AlCo2La (R-3m, rhombohedral)
functional: HSE12s
net spin moment: 0.9 μB/atom

Cl3INV (P-1, triclinic)
functional: r2SCAN+D3(BJ)
volume per atom: 26 A^3/atom

CuGa3P2S2 (P-4m2, tetragonal)
functional: MACE-MPA-0 (machine-learned potential)
ΔHf: -0.5 eV atom⁻¹

Hg3MgS2Te2 (Pm, monoclinic), +0.8% biaxial strain in the (001) plane
functional: DFT (r2SCAN)
remark: without LO-TO splitting
highest phonon wavenumber at q = 0 (without LO–TO splitting): 344 1/cm

CdMgSSe (Pmm2, orthorhombic), +0.8% biaxial strain in the (010) plane
functional: DFT (PBEsol)
lowest zone-center optical phonon frequency (negative if imaginary): 62.96 1/cm
lattice thermal conductivity at 300 K, averaged over x, y and z: 8.155 W/m·K
directionally averaged lattice thermal conductivity at 300 K without isotope scattering: 8.424 W/m·K

LiMgBi (R-3m)
functional: DFT (r2SCAN)
remark: doubtful
electron effective mass: 0.09 m_e

BiIn3Pt (Cm, monoclinic)
functional: DFT (r2SCAN)
calculated electronic band gap: 0.0 eV

CdSSe2Zn2 (Cm, monoclinic), +1% uniaxial strain along [100]
functional: r2SCAN+D3(BJ)-ATM
calculated electronic band gap: 1.5 eV

Ca3AlN3 (P4/mmm)
functional: hybrid DFT (HSE06)
average DOS within approximately ±0.2 eV of the Fermi level: 0.129 states/eV per atom
isotropic shear modulus μ (Hill approximation): 38.27 GPa
polycrystalline Young's modulus (Hill): 98.93 GPa
c11: 144.1 GPa
c12: 37.39 GPa
c13: 50.47 GPa

Ge2PbSi (Pmm2, orthorhombic)
functional: DFT (PBEsol)
bulk modulus K: 56 GPa

GeNi2SiTi2 (R3m, rhombohedral)
functional: DFT (r2SCAN)
remark: without LO-TO splitting
highest phonon wavenumber at q = 0 (without LO–TO splitting): 359 1/cm

KCN (Pmmn)
functional: DFT (PBEsol)
volume per atom: 22 A^3/atom

Pb2Si3Sn5 (R3m, rhombohedral)
functional: DFT (PBEsol)
remark: without LO-TO splitting
highest phonon wavenumber at q = 0 (without LO–TO splitting): 417 1/cm

AgCl6KP (C2, monoclinic)
functional: r2SCAN+SOC
average DOS within approximately ±0.2 eV of the Fermi level: 0.338 states/eV per atom

Ge2N2O (Cmc21, orthorhombic)
functional: DD-r2SCANH
calculated minimum vertical band gap: 5.533 eV

Sc2SnSe (R-3m), on the lattice of Sc2GeSe
functional: MACE-MPA-0 (machine-learned potential)
lowest zone-center optical phonon frequency (negative if imaginary): 148.9 1/cm

CNVW (P3m1, trigonal)
functional: vdW-DF-cx
volume per atom: 10 A^3/atom

CdIr2Sn2 (P-3m1, trigonal), +2% biaxial strain in the (0001) plane
functional: HISS
remark: without LO-TO splitting
highest phonon wavenumber at q = 0 (without LO–TO splitting): 214 1/cm

Au2SbSn (R-3m, rhombohedral), +1.5% biaxial strain in the (11-20) plane, other dimensions held
functional: DFT (PBEsol)
average DOS within approximately ±0.2 eV of the Fermi level: 0.477 states/eV per atom
mean Fermi velocity ⟨vF⟩: 9.931 10⁵ m/s
elastic strain energy: 5.866 meV atom⁻¹
mean in-plane normal stress in the tension-positive convention: 2.631 GPa

InLa2NSr (P4/mmm, tetragonal)
functional: DFT (PBEsol)
volume per atom: 27 A^3/atom

Hf6Pd4TiZr (I4mm, tetragonal)
functional: SCAN
average DOS within approximately ±0.4 eV of the Fermi level: 0.644 states/eV per atom

CaSnC4N4S4 (C2), on the lattice of CaPbC4N4S4
functional: DSH
calculated minimum vertical band gap: 4.624 eV

CuGaHg2S2Se2 (P1, triclinic)
functional: DFT (PBEsol)
volume per atom: 23 A^3/atom

Cu2HgIn2S5 (Cm)
functional: PET-OMAD-S (machine-learned potential)
isotropic shear modulus μ (Hill approximation): 21.06 GPa
polycrystalline Young's modulus (Hill): 57.28 GPa
Voigt-Reuss-Hill Poisson ratio ν_VRH: 0.360
polycrystalline longitudinal sound velocity: 4.180 km s⁻¹
polycrystalline shear wave velocity: 1.954 km s⁻¹
Debye temperature from elastic constants: 235.2 K